MACE-MPA-0 (machine-learned potential) gives BAlP2 (P-4m2) a lowest zone-center optical phonon frequency (negative if imaginary) of 162.5 1/cm.
PBEsol gives tetragonal Sr2ZrSnO6 (#83) a lattice parameter a of 5.710 angstrom, a cell parameter along the c axis of 4.157 angstrom, a volumetric mass density of 5.896 g/cc, a mean nearest-neighbor separation of 2.173 angstrom, a minimum first-shell distance around Sn of 2.052 angstrom and a longest center-to-vertex distance in the Sn coordination polyhedron of 2.079 angstrom.
MEAM (force field) gives MnFe2 (P-3m1) (-3% biaxial strain in the (0001) plane, other dimensions held) a ΔE vs. the undeformed cell of 27.05 meV per atom and an average in-plane stress (σ_xx + σ_yy)/2 (tensile > 0) of -13.04 GPa.
LAK predicts that trigonal Ta2Si4C3Ge3 (#156) has a density of states within about 0.4 eV of the Fermi energy of 0.346 states/eV per atom.